| crystal | symmetry | system | theory | result | observed |
|---|---|---|---|---|---|
| Bi₃KO₉Rb₂ | P4/mmm | - | r2SCAN | density 7.21 g/cm³; energy above competing phases 81 meV/atom; cohesive energy 3.51 eV/atom; states at Fermi level 0.43 per eV per atom | - |
| h-MgO | P6₃/mmc | temperature: 300, grain: 20 | Boltzmann equation in the hybrid HSE06 | mean lattice thermal conductivity at 300 K by the Boltzmann equation in HSE06 78.01 W/(m K); lattice thermal conductivity in its worst direction at 300 K by the Boltzmann equation in HSE06 56.11 W/(m K); ratio of the best direction's lattice thermal conductivity to the worst's at 300 K by the Boltzmann equation in HSE06 2.17; mean width of the phonons, as a share of their frequency, at 300 K by the Boltzmann equation in HSE06 0.80 %; share of the lattice thermal conductivity that is tunnelling between modes at 300 K by the Boltzmann equation in HSE06 0.00 %; mean lattice thermal conductivity in HSE06 at 300 K in grains of 20 nm 19.6 W/(m K) | MgO (Fm-3m): thermal conductivity 37.7 W/(m K) (298 K) |